First-principles data

Task: estimate the r2SCAN result for Au substituting for Zn in Ca3Mg7Zn2 in R-3m (1 in 8).
Answer: substitution energy -1.18 eV

Q: What does SevenNet-0 (machine-learned potential) give for a Sb-for-As substitution in orthorhombic La2AsSe in Pmmn, no. 59 (1 in every 8 substituted)?
A: The substitution energy is 0.91 eV.

Q: What does MACE-MPA-0 (machine-learned potential) give for a vanadium-for-Ti substitution (site 1 of 3) in tetragonal Ti5RhPd4 in P4/mmm, no. 123 (1 in every 20 substituted)?
A: The substitution energy is 0.75 eV.

Q: What does r2SCAN+D3(BJ)-ATM give for a Cd-for-In substitution (next to 1 P and 3 Sb) in rhombohedral In2Al3P3Sb2 in R3m, no. 160 (1 in every 8 substituted)?
A: The substitution energy is 0.03 eV.

Q: What does r2SCAN give for Au substituting for Pt (next to 9 Cu and 3 Pt) in PtCu in Pmc21 (1 in 12)?
A: The substitution energy is 0.22 eV.

Task: estimate the GAM result for a vanadium-for-Ti substitution (site 2 of 2) in monoclinic Ti3SnC in C2/m, no. 12 (1 in every 18 substituted) (remark: doubtful: it includes the strain energy of another functional's geometry).
Answer: substitution energy 0.58 eV

Q: What does SevenNet-l3i5 (machine-learned potential) give for a Bi-for-Si substitution in rhombohedral Li4Pt3Si in R32, no. 155 (1 in every 4 substituted)?
A: The substitution energy is 2.68 eV.

Q: What does r2SCAN give for a Ga-for-Ge substitution (site 3 of 3) in triclinic K2Cu3Ge5O14 in P-1, no. 2 (1 in every 5 substituted)?
A: The substitution energy is 0.37 eV.

Task: estimate the HSE06 result for a Te-for-S substitution (site 2 of 2) in monoclinic Cu2B2S3Se in C2, no. 5 (1 in every 12 substituted).
Answer: substitution energy 1.56 eV

Q: What does HSE06 give for a Co-for-Ni substitution (site 2 of 2) in rhombohedral TiNi3Si8 in R-3m, no. 166 (1 in every 12 substituted)?
A: The substitution energy is -0.44 eV.

Q: What does PET-OMat-S (machine-learned potential) give for a Zn-for-Pt substitution in tetragonal FeCoPtNi5 in P4/mmm, no. 123 (1 in every 4 substituted)?
A: The substitution energy is -0.19 eV.

Task: estimate the PBEsol result for a Ti-for-Mo substitution in trigonal TaWMo2N4 in P-3m1, no. 164 (1 in every 8 substituted).
Answer: substitution energy -3.26 eV

Task: estimate the SevenNet-l3i5 (machine-learned potential) result for Cd substituting for In in MgInAlTe4 in I-4 (1 in 5).
Answer: substitution energy -0.08 eV

Q: What does TM give for a Nb-for-Te substitution (site 2 of 2) in weberite-type Ag2Te2O7 (1 in every 8 substituted) (remark: doubtful: it includes the strain energy of another functional's geometry)?
A: The substitution energy is -5.89 eV.

Q: What does PBEsol give for a Lu-for-Y substitution (14-fold site) in hexagonal Y6PdIn2 in P-62m, no. 189 (1 in every 18 substituted)?
A: The substitution energy is 0.02 eV.

Task: estimate the vdW-DF2 result for a Ba-for-Sr substitution in trigonal SrCaAu2Sn2 in P-3m1, no. 164 (1 in every 6 substituted) (remark: doubtful: it includes the strain energy of another functional's geometry).
Answer: substitution energy -0.09 eV

Task: estimate the HSE06 result for a Pt-for-Ni substitution in cubic VNi3Se4 in P-43m, no. 215 (1 in every 12 substituted) (remark: doubtful: the cells may differ in a second way, such as a distortion that only some of them made, so their differences needn't come from the stated change).
Answer: substitution energy -0.37 eV

Q: What does r2SCAN+D3(BJ) give for a La-for-Sr substitution in hexagonal SrPt2Zn3 in P6/mmm, no. 191 (1 in every 6 substituted)?
A: The substitution energy is -0.55 eV.

Q: What does HSE06 give for a Li-for-Zn substitution in tetragonal Ag2Zn2Sn in P4/mbm, no. 127 (1 in every 12 substituted)?
A: The substitution energy is -0.64 eV.

Q: What does r2SCAN+D3(BJ) give for Nb substituting for Lu (site 2 of 2) in Lu2SiO5 in P21/c (1 in 8)?
A: The substitution energy is 4.81 eV.

Q: What does SCAN give for a Re-for-Mo substitution in trigonal MoP in P3m1, no. 156 (1 in every 18 substituted) (remark: doubtful: it includes the strain energy of another functional's geometry)?
A: The substitution energy is 0.89 eV.

Task: estimate the AM05 result for a Lu-for-Ca substitution in cubic CaSiO3 perovskite in Pm-3m, no. 221 (1 in every 8 substituted) (remark: doubtful: it includes the strain energy of another functional's geometry).
Answer: substitution energy 2.48 eV

Q: What does PET-OMAD-S (machine-learned potential) give for a Ta-for-Sc substitution (site 1 of 5) in tetragonal Sc12TiAl3 in P4/mmm, no. 123 (1 in every 24 substituted)?
A: The substitution energy is 0.16 eV.

Q: What does r2SCAN give for a Se-for-Cl substitution (2-fold site) in tetragonal CsSrCl3 (1 in every 18 substituted)?
A: The substitution energy is 3.25 eV.